B3P2Sb (P3m1) was studied in AM05, where its theoretical smallest valence-to-conduction band gap at the same k-point equals 1.584 eV.